Relaxed structures from a DFT study of the reaction B-O + H2 → B-H + H-O of one molecule with one B-O bond in borosilicate glass with four B to 15 Si (modelled as Si30B8O72)

They can include metastable forms, forms that only their symmetry keeps from distorting, and reference structures, such as a clean host or a free molecule. Many lattices were held, and may come from another functional. Learned potentials proposed many of the starting structures, and made any amorphous part.

A cell of the film with the gas or its products, at a minimum along the reaction's path (8 B, 2 H, 72 O and 30 Si atoms), relaxed in r2SCAN+rVV10:
112
Lattice="11.5515 0.1572 -0.0974 0.1577 11.8172 0.1142 -0.0971 0.1138 11.9483" pbc="T T T"
O 3.443 4.41 0.199
B 3.492 5.773 0.22
Si 1.051 6.863 0.316
Si 0.17 3.92 0.375
O 7.473 10.223 0.397
B 1.658 10.527 0.374
Si 8.807 11.116 0.393
O 0.343 10.814 0.572
O 6.958 4.712 0.667
O 8.317 0.793 0.84
O 2.533 6.5 0.88
O 4.983 9.684 0.923
O 2.361 9.806 1.3
O 9.836 10.429 1.444
O 0.171 7.575 1.478
B 11.155 10.741 1.599
Si 3.81 10.096 1.935
O 0.268 3.889 1.99
Si 6.831 4.236 2.204
O 3.887 11.7 2.221
Si 7.713 1.251 2.277
O 6.199 0.7 2.409
O 7.642 2.851 2.407
O 5.262 4.138 2.594
O 9.789 6.673 2.875
Si 11.287 7.29 2.888
O 0.167 10.713 2.926
Si 4.766 0.588 3.135
O 7.537 5.338 3.126
O 2.638 4.107 3.163
Si 1.062 4.409 3.313
O 4.021 9.32 3.346
O 8.676 0.611 3.4
O 0.792 6.006 3.486
O 4.157 1.994 3.588
Si 4.108 3.605 3.597
Si 8.894 5.756 3.862
O 11.273 8.535 3.904
Si 11.285 10.121 4.203
O 9.763 4.453 4.279
O 5.08 11.427 4.529
O 0.481 3.7 4.661
O 9.853 10.65 4.734
B 9.055 11.765 4.681
Si 4.476 9.937 4.786
O 4.396 4.114 5.088
B 10.806 4.138 5.117
O 8.483 6.56 5.201
H 11.241 1.389 5.41
O 0.844 10.283 5.406
O 5.643 9.05 5.455
O 8.303 0.409 5.707
H 10.57 1.5 5.714
O 3.17 10.03 5.733
B 2.034 10.796 5.791
O 1.912 0.267 6.146
O 6.377 5.303 6.257
O 10.628 4.12 6.467
Si 5.215 4.228 6.467
Si 7.652 6.234 6.555
O 5.896 2.818 6.878
Si 6.397 9.01 6.893
O 7.563 10.106 7.027
O 4.333 0.702 7.104
O 7.133 7.616 7.151
Si 2.752 0.967 7.336
Si 8.159 11.572 7.273
O 2.477 2.561 7.389
O 4.145 4.627 7.614
O 1.541 5 7.639
O 8.634 5.494 7.599
Si 10.169 5.023 7.729
Si 5.564 1.518 7.771
O 11.107 6.359 7.845
O 6.88 0.632 7.907
B 0.917 6.145 8.04
O 5.225 9.216 7.985
Si 2.725 4.005 8.083
O 9.453 11.6 8.239
O 1.639 7.199 8.511
O 2.308 0.292 8.733
O 10.339 4.174 9.09
O 1.125 9.778 9.069
O 5.088 1.922 9.258
O 5.38 7.03 9.424
Si 4.915 8.591 9.434
Si 9.793 0.366 9.553
O 11.403 0.373 9.565
Si 1.785 8.388 9.583
O 2.699 3.901 9.69
Si 1.409 11.255 9.702
O 9.312 1.881 9.797
O 3.352 8.699 9.783
Si 9.496 3.412 10.241
O 5.596 4.869 10.315
O 8.029 4.052 10.363
B 5.116 6.135 10.407
O 5.816 9.403 10.483
Si 5.048 1.595 10.838
O 9.312 11.289 10.85
O 1.082 7.957 10.985
O 2.126 11.039 11.149
Si 2.719 3.364 11.209
Si 6.669 4.063 11.206
O 5.503 11.882 11.301
O 3.58 2.014 11.373
O 6.15 2.562 11.528
O 4.345 6.569 11.468
O 1.215 3.07 11.697
O 10.226 3.601 11.68
O 0.26 5.572 11.806
Si 5.881 10.374 11.751

A cell of the film with the gas or its products, at a minimum along the reaction's path (8 B, 2 H, 72 O and 30 Si atoms), relaxed in r2SCAN+rVV10:
112
Lattice="11.5515 0.1572 -0.0974 0.1577 11.8172 0.1142 -0.0971 0.1138 11.9483" pbc="T T T"
O 3.465 4.37 0.171
B 3.521 5.732 0.225
O 7.497 10.211 0.248
B 1.694 10.475 0.318
Si 8.825 11.109 0.311
Si 1.053 6.809 0.4
Si 0.15 3.882 0.459
O 0.363 10.698 0.497
O 7.015 4.713 0.671
O 8.313 0.769 0.79
O 2.561 6.454 0.886
O 5.048 9.719 0.944
O 2.42 9.823 1.272
O 9.832 10.385 1.357
B 11.164 10.629 1.521
O 0.24 7.478 1.635
Si 3.854 10.13 1.928
O 0.289 3.84 2.072
Si 7.766 1.241 2.246
Si 6.935 4.228 2.208
O 3.926 11.734 2.229
O 6.238 0.744 2.432
O 7.762 2.844 2.378
O 5.376 4.085 2.596
O 0.175 10.555 2.851
O 2.764 4.122 2.978
O 7.591 5.345 3.145
O 9.89 6.569 3.069
Si 11.384 7.181 3.054
Si 4.805 0.616 3.152
O 8.735 0.55 3.333
Si 1.197 4.318 3.34
O 4.044 9.342 3.333
O 4.194 2.011 3.649
Si 4.179 3.626 3.565
O 0.867 5.877 3.652
Si 8.916 5.673 3.993
O 11.401 8.457 4.041
Si 11.318 10.064 4.182
O 9.653 4.294 4.391
O 5.109 11.439 4.534
B 9.084 11.702 4.62
O 0.851 3.485 4.689
O 9.864 10.572 4.676
H 1.181 2.589 4.839
Si 4.485 9.957 4.774
O 4.358 4.215 5.047
H 10.249 2.32 5.177
O 8.458 6.477 5.313
B 10.103 3.484 5.395
O 0.836 10.429 5.354
O 5.634 9.072 5.468
O 8.328 0.357 5.635
O 3.154 10.064 5.689
B 2.055 10.88 5.713
O 2.005 0.372 6.022
O 6.19 5.525 6.344
Si 5.085 4.379 6.475
O 10.233 3.926 6.676
Si 7.562 6.308 6.652
O 5.811 3.003 6.906
Si 6.331 9.081 6.934
O 4.412 0.771 7.109
O 7.368 10.283 7.145
O 7.204 7.767 7.184
Si 8.15 11.674 7.249
Si 2.812 0.948 7.306
O 2.457 2.52 7.445
O 3.949 4.722 7.574
O 1.328 4.882 7.662
O 10.947 6.337 7.726
O 7.001 0.912 7.833
Si 5.598 1.663 7.771
Si 9.972 5.027 7.822
O 8.435 5.523 7.76
B 0.74 6.06 8.027
O 5.092 9.147 7.969
Si 2.6 3.999 8.097
O 9.466 11.633 8.186
O 1.477 7.059 8.589
O 2.52 11.926 8.722
O 1.081 9.665 9.079
O 5.128 1.984 9.279
O 10.277 4.36 9.264
O 5.38 6.988 9.428
Si 4.832 8.522 9.428
O 11.472 0.33 9.467
Si 9.864 0.381 9.486
Si 1.693 8.267 9.625
Si 1.442 11.155 9.634
O 9.482 1.915 9.744
O 2.621 3.911 9.702
O 3.272 8.529 9.794
Si 9.507 3.409 10.316
O 5.616 4.837 10.32
O 7.983 3.88 10.407
B 5.139 6.101 10.424
O 5.706 9.391 10.451
Si 5.007 1.598 10.844
O 9.366 11.328 10.789
O 1.019 7.913 11.067
O 2.16 10.984 11.088
Si 2.675 3.342 11.209
O 3.503 1.966 11.31
Si 6.642 4.017 11.252
O 5.482 11.879 11.255
O 4.396 6.533 11.507
O 6.04 2.561 11.638
O 1.188 3.049 11.745
Si 5.874 10.374 11.698
O 10.196 3.567 11.782
O 0.234 5.535 11.9

A cell of the film after the reaction (8 B, 2 H, 72 O and 30 Si atoms), relaxed in r2SCAN+rVV10:
112
Lattice="11.5515 0.1572 -0.0974 0.1577 11.8172 0.1142 -0.0971 0.1138 11.9483" pbc="T T T"
O 3.47 4.381 0.169
B 3.519 5.744 0.22
O 7.49 10.197 0.279
B 1.683 10.479 0.331
Si 8.818 11.096 0.33
Si 0.158 3.895 0.45
Si 1.056 6.819 0.392
O 0.354 10.713 0.515
O 6.995 4.728 0.67
O 8.307 0.76 0.798
O 2.56 6.461 0.889
O 5.031 9.699 0.938
O 2.405 9.811 1.278
O 9.83 10.383 1.379
B 11.159 10.642 1.54
O 0.232 7.485 1.621
Si 3.843 10.115 1.927
O 0.295 3.864 2.063
Si 7.756 1.248 2.246
Si 6.927 4.229 2.204
O 3.92 11.719 2.219
O 6.223 0.764 2.43
O 7.764 2.852 2.359
O 5.371 4.067 2.598
O 0.171 10.577 2.869
O 2.765 4.15 2.988
O 9.877 6.561 3.042
Si 11.365 7.19 3.038
Si 4.789 0.613 3.142
O 7.576 5.344 3.148
O 8.715 0.564 3.347
Si 1.195 4.342 3.335
O 4.035 9.334 3.336
O 4.152 2.001 3.627
Si 4.171 3.616 3.565
O 0.857 5.898 3.65
Si 8.915 5.664 3.978
O 11.356 8.466 4.024
Si 11.305 10.071 4.192
O 9.654 4.283 4.363
O 5.103 11.438 4.525
B 9.076 11.725 4.636
O 0.841 3.505 4.683
O 9.861 10.599 4.694
H 1.185 2.616 4.838
Si 4.483 9.954 4.774
O 4.366 4.175 5.056
H 10.273 2.32 5.158
O 8.477 6.466 5.308
B 10.129 3.486 5.368
O 0.838 10.387 5.37
O 5.638 9.069 5.459
O 8.328 0.385 5.654
O 3.16 10.062 5.699
B 2.048 10.86 5.728
O 1.977 0.352 6.041
O 6.226 5.469 6.325
Si 5.11 4.336 6.475
O 10.268 3.942 6.645
Si 7.578 6.28 6.642
O 5.832 2.957 6.909
Si 6.35 9.066 6.918
O 4.387 0.754 7.106
O 7.428 10.237 7.103
O 7.183 7.729 7.173
Si 2.792 0.948 7.311
Si 8.156 11.654 7.255
O 2.449 2.525 7.429
O 3.984 4.694 7.58
O 1.363 4.902 7.664
O 10.967 6.332 7.744
Si 5.584 1.623 7.777
Si 9.998 5.017 7.811
O 8.46 5.512 7.754
O 6.965 0.836 7.86
B 0.763 6.072 8.034
O 5.123 9.174 7.965
Si 2.619 3.994 8.095
O 9.465 11.632 8.2
O 2.342 0.14 8.632
O 1.491 7.084 8.583
O 1.073 9.688 9.085
O 10.297 4.32 9.241
O 5.109 1.961 9.279
O 5.374 7.004 9.416
Si 4.844 8.544 9.418
O 11.454 0.346 9.498
Si 9.845 0.378 9.509
Si 1.703 8.292 9.62
O 2.636 3.894 9.699
Si 1.427 11.174 9.653
O 9.434 1.904 9.775
O 3.281 8.569 9.774
Si 9.506 3.411 10.315
O 5.613 4.853 10.313
O 7.998 3.931 10.407
B 5.132 6.116 10.411
O 5.719 9.401 10.45
O 9.353 11.307 10.803
Si 5.017 1.597 10.851
O 1.036 7.928 11.063
O 2.149 10.994 11.104
Si 2.686 3.345 11.213
Si 6.646 4.038 11.243
O 3.521 1.974 11.336
O 5.492 11.882 11.282
O 4.382 6.549 11.489
O 6.065 2.57 11.612
O 1.197 3.056 11.745
Si 5.872 10.37 11.71
O 10.205 3.574 11.775
O 0.243 5.545 11.881

A cell of the film with the gas or its products, at a minimum along the reaction's path (8 B, 2 H, 72 O and 30 Si atoms), relaxed in r2SCAN+rVV10:
112
Lattice="11.5515 0.1572 -0.0974 0.1577 11.8172 0.1142 -0.0971 0.1138 11.9483" pbc="T T T"
O 3.422 4.341 0.202
B 3.441 5.705 0.201
Si 1.013 6.799 0.315
Si 0.128 3.861 0.373
O 7.434 10.14 0.386
B 1.618 10.472 0.365
Si 8.761 11.043 0.39
O 0.295 10.73 0.549
O 6.86 4.677 0.664
O 8.251 0.717 0.828
O 2.488 6.421 0.883
O 4.951 9.669 0.973
O 2.327 9.768 1.297
O 9.792 10.365 1.443
O 0.13 7.503 1.481
B 11.116 10.665 1.584
H 5.448 6.952 1.926
O 0.212 3.837 1.988
Si 3.758 10.068 1.966
Si 6.775 4.172 2.196
Si 7.67 1.203 2.263
O 3.834 11.668 2.266
O 6.148 0.684 2.43
O 7.627 2.805 2.358
O 5.218 4.018 2.606
H 5.082 7.014 2.571
O 9.737 6.602 2.87
Si 11.236 7.219 2.89
O 0.142 10.634 2.904
O 7.48 5.267 3.128
Si 4.728 0.542 3.175
O 2.582 4.027 3.164
Si 1.007 4.337 3.317
O 8.642 0.568 3.381
O 3.937 9.285 3.378
O 0.738 5.935 3.501
Si 4.052 3.538 3.62
O 4.105 1.927 3.676
Si 8.835 5.695 3.861
O 11.212 8.47 3.9
Si 11.259 10.057 4.188
O 9.702 4.396 4.294
O 5.08 11.354 4.544
O 0.417 3.615 4.655
O 9.844 10.627 4.722
B 9.052 11.745 4.669
Si 4.436 9.883 4.812
O 4.326 4.107 5.092
B 10.747 4.059 5.12
O 8.416 6.51 5.19
O 0.833 10.198 5.378
O 5.59 8.967 5.466
O 8.349 0.421 5.705
O 3.151 10.016 5.782
B 1.993 10.752 5.798
O 1.822 0.225 6.151
O 6.284 5.31 6.277
O 10.575 4.013 6.471
Si 5.14 4.213 6.475
Si 7.597 6.195 6.554
O 5.828 2.803 6.876
Si 6.386 8.978 6.884
O 7.54 10.095 6.94
O 4.264 0.682 7.076
O 7.14 7.596 7.166
Si 8.135 11.555 7.242
Si 2.682 0.927 7.328
O 2.402 2.519 7.395
O 4.065 4.593 7.623
O 8.565 5.4 7.57
Si 5.505 1.482 7.743
O 1.463 4.948 7.661
Si 10.102 4.939 7.714
O 6.827 0.601 7.845
O 11.018 6.291 7.812
B 0.826 6.095 8.033
O 5.243 9.214 8
Si 2.653 3.959 8.095
O 9.396 11.553 8.249
O 1.53 7.161 8.498
O 2.255 0.239 8.726
O 10.278 4.111 9.088
O 1.043 9.737 9.086
O 5.046 1.852 9.245
O 5.32 6.983 9.379
Si 4.864 8.548 9.415
Si 9.741 0.32 9.56
O 11.352 0.348 9.57
Si 1.719 8.343 9.57
O 2.644 3.846 9.701
O 3.291 8.66 9.708
Si 1.352 11.215 9.703
O 9.236 1.827 9.811
Si 9.439 3.359 10.247
O 5.549 4.825 10.283
O 7.985 4.021 10.385
B 5.045 6.083 10.354
O 5.726 9.321 10.523
Si 5.009 1.535 10.827
O 9.275 11.226 10.851
O 1.059 7.902 10.992
O 2.085 10.997 11.143
Si 2.682 3.299 11.216
Si 6.607 4.026 11.199
O 5.478 11.825 11.299
O 3.538 1.945 11.363
O 4.244 6.512 11.396
O 6.1 2.519 11.511
O 1.18 3.009 11.714
O 10.188 3.538 11.677
O 0.219 5.512 11.795
Si 5.832 10.317 11.768

A cell of the film after the reaction (8 B, 2 H, 72 O and 30 Si atoms), relaxed in r2SCAN+rVV10:
112
Lattice="11.5515 0.1572 -0.0974 0.1577 11.8172 0.1142 -0.0971 0.1138 11.9483" pbc="T T T"
O 3.425 4.322 0.339
Si 0.981 6.832 0.304
Si 0.195 3.849 0.38
O 7.467 10.131 0.375
B 1.651 10.457 0.376
Si 8.783 11.049 0.398
B 3.842 5.657 0.475
O 0.324 10.692 0.557
O 6.876 4.671 0.677
O 8.257 0.712 0.845
O 2.454 6.524 1.041
O 4.984 9.672 0.956
O 2.369 9.754 1.313
H 4.559 5.917 1.402
O 11.618 7.68 1.355
O 9.814 10.373 1.456
B 11.139 10.661 1.593
H 2.703 7.051 1.814
O 0.259 3.848 1.996
Si 3.81 10.087 1.959
Si 6.811 4.157 2.204
Si 7.703 1.228 2.278
O 3.874 11.68 2.264
O 7.729 2.83 2.352
O 6.161 0.774 2.465
O 5.285 3.904 2.66
O 9.728 6.604 2.883
Si 11.211 7.236 2.881
O 0.167 10.647 2.911
O 7.47 5.28 3.143
Si 4.742 0.569 3.194
O 2.623 4.08 3.203
Si 1.041 4.369 3.321
O 8.664 0.572 3.394
O 3.992 9.274 3.359
O 0.765 5.979 3.453
O 4.049 1.91 3.73
Si 4.075 3.524 3.655
Si 8.829 5.695 3.877
O 11.218 8.486 3.889
Si 11.281 10.072 4.196
O 9.71 4.402 4.298
O 5.122 11.349 4.532
O 0.438 3.674 4.663
O 9.874 10.644 4.741
B 9.081 11.764 4.686
Si 4.48 9.88 4.803
O 4.361 4.115 5.116
B 10.76 4.09 5.125
O 8.428 6.512 5.208
O 0.867 10.193 5.379
O 5.635 8.971 5.464
O 8.39 0.45 5.723
O 3.185 10.015 5.758
B 2.027 10.752 5.798
O 1.852 0.217 6.167
O 6.308 5.323 6.32
O 10.594 4.044 6.475
Si 5.169 4.217 6.503
Si 7.62 6.209 6.584
O 5.865 2.805 6.885
Si 6.429 9 6.886
O 7.589 10.114 6.929
O 4.292 0.687 7.07
O 7.179 7.62 7.183
Si 2.711 0.924 7.346
Si 8.172 11.574 7.255
O 2.424 2.514 7.438
O 4.091 4.583 7.649
O 8.6 5.427 7.597
Si 5.529 1.484 7.749
O 1.492 4.938 7.722
Si 10.136 4.962 7.729
O 11.06 6.31 7.826
O 6.852 0.602 7.857
O 5.287 9.256 7.995
B 0.868 6.099 8.06
Si 2.689 3.949 8.15
O 9.429 11.58 8.268
O 1.574 7.175 8.503
O 2.294 0.218 8.737
O 10.319 4.128 9.097
O 1.039 9.743 9.112
O 5.054 1.849 9.243
O 5.289 6.982 9.311
Si 4.888 8.554 9.39
Si 9.776 0.347 9.579
O 11.388 0.372 9.592
Si 1.762 8.361 9.565
O 3.318 8.737 9.68
Si 1.378 11.22 9.721
O 9.27 1.854 9.835
O 2.71 3.846 9.751
Si 9.474 3.39 10.261
O 5.573 4.851 10.285
B 4.956 6.076 10.282
O 8.029 4.069 10.399
O 5.76 9.296 10.517
Si 5.05 1.545 10.829
O 9.313 11.248 10.868
O 1.113 7.916 10.999
Si 6.633 4.056 11.19
O 4.036 6.442 11.206
O 2.115 10.995 11.162
Si 2.749 3.331 11.282
O 5.525 11.827 11.286
O 3.596 1.957 11.396
O 6.162 2.529 11.477
O 1.232 2.988 11.73
O 10.237 3.573 11.684
Si 5.869 10.313 11.744
O 0.331 5.503 11.799

A cell of the film with the gas or its products, at a minimum along the reaction's path (8 B, 2 H, 72 O and 30 Si atoms), relaxed in r2SCAN+rVV10:
112
Lattice="11.3768 0.2237 0.1267 0.2234 11.6565 -0.1698 0.1243 -0.1699 11.7415" pbc="T T T"
O 10.694 2.858 0.176
Si 9.335 6.78 0.445
O 10.187 5.414 0.5
Si 6.532 5.747 0.479
O 5.603 2.475 0.648
Si 11.322 4.278 0.662
O 10.666 10.909 0.84
O 3.508 4.137 0.853
O 7.848 6.497 1.011
Si 6.414 1.174 1.197
H 1.774 8.097 1.341
O 10.012 7.892 1.4
Si 4.865 3.631 1.542
O 7.885 1.617 1.689
O 5.877 4.882 1.683
H 2.212 8.303 1.908
O 0.437 3.862 2.071
Si 10.933 11.126 2.417
O 5.591 0.562 2.463
O 2.925 0.828 2.533
O 1.063 11.426 2.476
B 2.378 11.431 2.793
O 4.497 2.915 2.945
Si 9.814 8.419 2.915
Si 8.679 1.803 3.087
O 9.572 3.15 3.064
O 10.761 9.697 3.15
O 9.648 0.513 3.24
Si 4.348 1.304 3.171
O 8.27 8.884 3.158
Si 11.045 3.622 3.543
O 3.009 10.464 3.545
O 10.175 7.232 3.941
O 0.391 2.181 4.202
O 6.823 6.958 4.238
O 7.625 2.009 4.317
Si 7.376 8.475 4.436
O 6.854 4.299 4.454
O 10.965 4.842 4.582
O 6.169 9.516 4.675
O 4.349 1.076 4.769
B 2.739 10.027 4.815
B 7.08 3.065 5.008
Si 10.181 6.142 5.124
Si 7.125 5.709 5.23
O 1.462 9.788 5.213
B 3.363 1.663 5.508
O 8.706 5.675 5.595
O 2.177 1 5.674
Si 0.632 1.527 5.659
O 3.74 9.801 5.705
O 8.326 8.434 5.761
O 3.503 2.942 5.969
Si 5.301 9.729 6.036
O 11.122 0.427 6.072
O 6.746 2.918 6.329
Si 0.43 10.376 6.291
O 10.971 6.72 6.405
O 10.584 9.575 6.479
O 6.237 5.924 6.572
O 0.363 2.64 6.792
O 5.782 11.072 6.81
Si 9.085 9.233 6.933
O 5.595 8.464 7.018
O 3.687 6.709 7.074
O 8.365 10.652 7.133
O 9.138 2.847 7.349
B 3.857 3.217 7.253
B 3.013 5.581 7.435
Si 5.276 6.927 7.412
O 1.673 5.548 7.583
Si 7.561 2.65 7.686
O 3.757 4.469 7.732
Si 11.512 6.191 7.836
O 1.056 10.504 7.774
Si 7.06 11.306 7.785
O 4.297 2.19 8.049
Si 10.577 3.276 7.96
O 7.189 1.187 8.224
O 10.653 4.867 8.243
O 9.034 8.369 8.303
O 7.138 3.695 8.854
O 2.32 0.744 8.956
O 5.463 6.695 9.006
O 11.331 7.346 8.96
Si 1.937 10.93 9.044
O 6.754 10.593 9.201
O 10.811 2.473 9.335
O 3.164 9.914 9.263
Si 3.621 1.596 9.39
Si 10.031 8.125 9.561
O 4.698 0.68 10.145
B 7.566 3.703 10.153
B 3.887 9.248 10.206
O 10.385 9.546 10.24
O 3.124 2.787 10.329
O 3.57 5.384 10.389
Si 4.58 6.644 10.371
O 3.616 7.937 10.421
O 1.04 10.929 10.394
Si 5.839 11.09 10.428
O 8.509 2.813 10.596
O 9.765 0.518 10.746
Si 9.96 2.118 10.666
O 9.353 7.168 10.673
O 4.904 9.854 10.899
O 7.029 4.61 10.991
Si 10.886 10.886 10.985
Si 2.914 4.134 11.163
O 1.332 4.352 11.387
O 6.828 11.548 11.616
O 5.567 6.628 11.651

A cell of the film with the gas or its products, at a minimum along the reaction's path (8 B, 2 H, 72 O and 30 Si atoms), relaxed in r2SCAN+rVV10:
112
Lattice="11.3768 0.2237 0.1267 0.2234 11.6565 -0.1698 0.1243 -0.1699 11.7415" pbc="T T T"
O 10.661 2.822 0.134
Si 9.317 6.75 0.443
O 10.176 5.388 0.493
Si 6.496 5.718 0.487
O 5.528 2.442 0.644
Si 11.297 4.235 0.632
O 10.626 10.912 0.804
O 3.468 4.132 0.879
O 7.827 6.456 0.998
H 2.534 10.836 1.037
Si 6.36 1.154 1.196
O 9.98 7.864 1.407
Si 4.826 3.605 1.557
O 7.817 1.64 1.687
O 5.856 4.843 1.693
B 2.226 11.56 1.942
O 0.415 3.8 2.037
Si 10.872 11.143 2.381
O 5.539 0.525 2.454
O 0.983 11.506 2.494
O 2.875 0.827 2.587
Si 9.8 8.422 2.913
O 4.471 2.886 2.962
Si 8.62 1.804 3.08
O 9.54 3.131 3.055
H 2.448 8.96 3.116
O 10.771 9.698 3.103
O 9.557 0.487 3.216
Si 4.307 1.273 3.177
O 8.264 8.9 3.174
Si 11.021 3.595 3.522
O 3.201 9.244 3.651
O 10.189 7.259 3.956
O 0.36 2.163 4.184
O 6.824 6.966 4.247
O 7.575 2.013 4.315
Si 7.362 8.488 4.449
O 6.842 4.311 4.482
O 10.955 4.842 4.529
O 6.15 9.518 4.706
O 4.333 1.008 4.764
B 2.817 9.606 4.912
B 7.039 3.065 5.017
Si 10.194 6.136 5.111
Si 7.132 5.723 5.244
O 1.5 9.635 5.239
B 3.349 1.597 5.512
Si 0.624 1.455 5.61
O 8.717 5.687 5.588
O 2.164 0.953 5.667
O 8.312 8.455 5.772
O 3.757 9.926 5.845
O 11.137 0.327 5.978
O 3.509 2.876 5.976
Si 5.329 9.755 6.093
O 6.691 2.893 6.333
Si 0.464 10.311 6.265
O 11.006 6.681 6.392
O 10.616 9.508 6.478
O 6.266 5.946 6.599
O 0.329 2.547 6.764
O 5.869 11.086 6.84
Si 9.111 9.217 6.939
O 3.705 6.713 7.075
O 5.609 8.479 7.069
B 3.882 3.189 7.243
O 8.456 10.663 7.172
O 9.108 2.884 7.284
B 3.042 5.568 7.417
Si 5.29 6.935 7.438
O 1.704 5.526 7.578
Si 7.547 2.662 7.673
O 3.799 4.459 7.683
Si 11.537 6.153 7.826
O 1.062 10.502 7.751
Si 7.143 11.312 7.816
Si 10.559 3.237 7.918
O 4.329 2.191 8.072
O 10.692 4.82 8.222
O 7.247 1.198 8.253
O 9.038 8.328 8.293
O 7.13 3.711 8.837
O 2.333 0.737 8.943
O 5.452 6.687 9.032
O 11.333 7.301 8.956
Si 1.917 10.938 9.034
O 6.833 10.586 9.223
O 10.737 2.42 9.293
O 3.113 9.901 9.31
Si 3.641 1.57 9.392
Si 10.034 8.088 9.551
O 4.707 0.625 10.125
B 7.525 3.702 10.145
B 3.868 9.216 10.209
O 10.389 9.517 10.216
O 3.151 2.74 10.364
O 3.558 5.348 10.388
Si 4.556 6.621 10.389
O 3.58 7.909 10.437
O 0.977 10.986 10.355
Si 5.86 11.048 10.417
Si 9.9 2.092 10.636
O 8.465 2.82 10.605
O 9.678 0.493 10.72
O 9.35 7.146 10.673
O 4.938 9.79 10.846
Si 10.837 10.883 10.946
O 6.954 4.591 10.98
Si 2.902 4.1 11.168
O 1.313 4.301 11.358
O 6.807 11.517 11.632
O 5.525 6.606 11.682

A cell of the film after the reaction (8 B, 2 H, 72 O and 30 Si atoms), relaxed in r2SCAN+rVV10:
112
Lattice="11.3768 0.2237 0.1267 0.2234 11.6565 -0.1698 0.1243 -0.1699 11.7415" pbc="T T T"
O 5.374 6.764 -0.034
O 10.633 2.811 0.124
Si 9.308 6.741 0.434
O 10.175 5.383 0.48
Si 6.476 5.7 0.489
O 5.497 2.417 0.648
Si 11.284 4.219 0.618
O 10.614 10.899 0.791
O 3.453 4.113 0.878
O 7.816 6.434 0.979
H 2.52 10.843 1.028
Si 6.329 1.131 1.203
O 9.95 7.852 1.414
Si 4.811 3.591 1.56
O 7.782 1.626 1.69
O 5.848 4.823 1.699
B 2.211 11.549 1.943
O 0.4 3.783 2.024
Si 10.863 11.137 2.37
O 5.501 0.501 2.46
O 0.962 11.516 2.483
O 2.844 0.857 2.561
Si 9.771 8.424 2.914
O 4.471 2.884 2.975
O 9.513 3.131 3.038
Si 8.605 1.796 3.071
O 10.723 9.706 3.105
O 9.546 0.487 3.198
Si 4.271 1.272 3.172
O 8.222 8.892 3.166
Si 10.996 3.592 3.506
H 4.228 9.672 3.484
O 3.265 9.713 3.596
O 10.146 7.276 3.979
O 0.329 2.166 4.183
O 7.569 1.991 4.316
O 6.833 6.941 4.269
Si 7.338 8.474 4.449
O 6.879 4.297 4.505
O 10.93 4.849 4.501
O 6.053 9.441 4.683
O 4.297 0.987 4.759
B 2.871 9.795 4.905
B 7.041 3.041 5.025
Si 10.199 6.141 5.117
O 1.546 9.73 5.177
Si 7.15 5.707 5.274
B 3.32 1.589 5.506
Si 0.592 1.458 5.606
O 8.729 5.709 5.636
O 2.133 0.951 5.665
O 8.266 8.531 5.779
O 3.766 9.909 5.941
O 11.103 0.334 5.982
O 3.491 2.866 5.968
Si 5.345 9.72 6.142
Si 0.474 10.314 6.223
O 6.668 2.855 6.334
O 11.042 6.663 6.387
O 10.646 9.476 6.404
O 6.272 5.92 6.62
O 0.309 2.551 6.762
O 5.975 11.043 6.816
Si 9.152 9.224 6.929
O 3.716 6.696 7.106
O 5.635 8.45 7.109
B 3.88 3.167 7.234
O 8.562 10.685 7.247
O 9.087 2.907 7.271
B 3.054 5.546 7.432
Si 5.302 6.904 7.47
O 1.717 5.496 7.593
Si 7.534 2.656 7.673
O 3.816 4.437 7.681
O 1.056 10.481 7.722
Si 11.553 6.14 7.83
Si 7.208 11.299 7.84
Si 10.538 3.241 7.915
O 4.323 2.16 8.053
O 10.689 4.82 8.229
O 7.264 1.193 8.272
O 9.078 8.297 8.258
O 7.106 3.704 8.833
O 2.325 0.718 8.925
O 11.354 7.289 8.961
Si 1.897 10.922 9.014
O 5.466 6.654 9.06
O 6.853 10.569 9.233
O 10.697 2.409 9.283
O 3.087 9.884 9.309
Si 3.635 1.546 9.378
Si 10.046 8.072 9.542
O 4.704 0.595 10.101
B 7.492 3.691 10.143
B 3.851 9.193 10.195
O 10.375 9.509 10.201
O 0.949 10.99 10.325
O 3.158 2.717 10.354
O 3.55 5.325 10.389
Si 4.544 6.6 10.401
O 3.565 7.885 10.418
Si 5.853 11.023 10.41
Si 9.867 2.081 10.631
O 8.433 2.815 10.61
O 9.646 0.482 10.717
O 9.35 7.138 10.663
O 4.931 9.76 10.822
Si 10.817 10.877 10.935
O 6.904 4.575 10.974
Si 2.895 4.073 11.162
O 1.303 4.265 11.341
O 6.778 11.49 11.643
